Computed values

We ran WC on Nb substituting for Ge (4-fold site) in Ge3N4 (space group I41/amd) (1 in 12) (remark: doubtful: it includes the strain energy of another functional's geometry) and found that its substitution energy is -0.54 eV.

When an Y-for-Ir substitution (Y_Ir) in Nb-Ir compound NbIr (space group P4/mmm) (on 1 of 16 sublattice sites) is calculated with HSE (remark: doubtful: it includes the strain energy of another functional's geometry), the substitution energy is 2.49 eV.

When a Pb-for-Ga substitution (Pb_Ga) in Ga4NPAs2 (space group I-42m) (on 1 of 16 sublattice sites) is calculated with r²SCAN, the substitution energy is 2.16 eV.

We ran GGA-PBEsol on a Zr-for-Ti substitution (Zr_Ti) (3-fold site) in Ti8SiC3 (space group R-3m) (on 1 of 16 sublattice sites) and found that its substitution energy is -0.39 eV.

When Au substituting for Ta in α-Ta2C (space group P-3m1) (1 in 18) is calculated with mBEEF (remark: doubtful: it includes the strain energy of another functional's geometry), the substitution energy is 3.14 eV.

We ran AM05 on a Lu-for-Y substitution (Lu_Y) in yttrium copper arsenide Y2CuAs2 (space group P63/mmc) (on 1 of 12 sublattice sites) (remark: doubtful: it includes the strain energy of another functional's geometry) and found that its substitution energy is 0.32 eV.

When a W-for-Au substitution (W_Au) in blue gold (In2Au) (on 1 of 8 sublattice sites) is calculated with rev-vdW-DF2 (remark: doubtful: it includes the strain energy of another functional's geometry), the substitution energy is 3.44 eV.

We ran r2SCAN+rVV10 on W substituting for Ga in Heusler Co2MnGa (space group Fm-3m) (1 in 8) and found that its substitution energy is 0.30 eV.

We ran r²SCAN on a Zn-for-C substitution (Zn_C) (2-fold site) in dimagnesium tricarbide (Mg2C3) (space group Pnnm) (on 1 of 24 sublattice sites) and found that its substitution energy is 4.93 eV.

When Co substituting for Pt (site 2 of 3) in La3Pt4 (space group R-3) (1 in 16) is calculated with SOGGA (remark: doubtful: it includes the strain energy of another functional's geometry), the substitution energy is 2.17 eV.

When an As-for-N substitution (As_N) (site 2 of 3) in Zr2Hf4CN5 (space group C2/m) (on 1 of 15 sublattice sites) is calculated with HSE, the substitution energy is 4.70 eV.

When an Ir-for-Se substitution (Ir_Se) (site 3 of 3) in zirconium triselenide (ZrSe3) (space group P21/m) (on 1 of 24 sublattice sites) is calculated with rVV10, the substitution energy is 3.45 eV.